crystal	symmetry	method	ε1 at 633 nm	ε″(633 nm)
Zr2PtGa2	P4/mbm, tetragonal	r²SCAN	9.5	20
Ba3Cu2As4	C2/m, monoclinic	r²SCAN+rVV10	9.5	12
La2Pd12Si7	P-3	r²SCAN	-2.8	16
HfSi2	Fddd	r²SCAN	6.8	22
La2Au4ZnGe3	P-4m2	r²SCAN	1.2	20
Ba2Eu2Sb2O	I4/mmm, tetragonal	r²SCAN+rVV10	9.1	3.4
CaPtIn3	I4mm, tetragonal	r²SCAN	-2.8	16
CuAu4Zn4	I4/mmm, tetragonal	r²SCAN	-17	11
HfZrMoPt	F-43m	r²SCAN	-1.9	25
BaSrCuTe3	Cmcm	r²SCAN+rVV10	4.1	0.61
Ni7Zn2Ga3	Fmmm	r²SCAN	-8.5	15
La3Mg2Pd3In	Amm2, orthorhombic	r²SCAN	-7.0	16
Nb4NiRh4	I4/mmm, tetragonal	r²SCAN	8.7	36
Sr2RhPd3Sb4	P-4m2, tetragonal	r²SCAN	-5.1	9.0
Pd5Ag4Zn	P4/mmm, tetragonal	r²SCAN	-5.8	15
L12 titanium trialuminide	Pm-3m, cubic	r²SCAN	5.6	15
Ca2PtCu3Sn4	P-4m2, tetragonal	r²SCAN	-8.9	9.9
MgZrSb	I4/mmm	r²SCAN	5.7	7.2
Ru3Rh	P-6m2, hexagonal	r²SCAN	-0.83	55
CsV2WO8	P-3m1, trigonal	r²SCAN+U	2.4	0.98
Y2Au4InAl3	P-4m2, tetragonal	r²SCAN	-5.2	10
V5CrGa2	I4/mmm, tetragonal	r²SCAN	8.5	33
LaPd3Au9	C2/m, monoclinic	r²SCAN	-2.4	19
Y4PtZn	F-43m, cubic	r²SCAN	1.1	21
BaMgAl3	I-4m2, tetragonal	r²SCAN	3.1	25
Ti2NbCu	P4/mmm, tetragonal	r²SCAN	-4.2	25
LaAgGa2Al4	P4/mmm, tetragonal	r²SCAN	1.9	20
Y2Mg3Au9	C222, orthorhombic	r²SCAN	-6.9	19
Fe4Rh2GaSi	P-4m2	r²SCAN	-6.1	27
LaAu2In4	Pnma	r²SCAN	-5.3	30
CaLa2InN	P4/mmm, tetragonal	r²SCAN+rVV10	5.8	17
SrGaSi	Pmmm, orthorhombic	r²SCAN	8.3	7.7